Computed values

According to PBEsol, Ti diffusion along the Σ5 (001) twist grain boundary in fcc Al (remark: the same calculation in r2SCAN missed its lab check) has a substitutional Ti energy relative to the most stable Ti site there of 0.00 eV, an energy of the Ti–vacancy complex on Al sites above the most stable Ti configuration there of 0.61 eV and a relative stability of the Ti interstitial/interstitialcy (energy above the lowest-energy Ti state there) of 1.00 eV.